Calculated properties

BaSrTi2O6 [P4/mmm], -2% biaxial strain in the (110) plane | DFT-PBE | mh* (harmonic average over directions) 1.162 m₀ | strain energy per atom 12.14 meV atom⁻¹ | mean in-plane stress (negative in compression) -7.652 GPa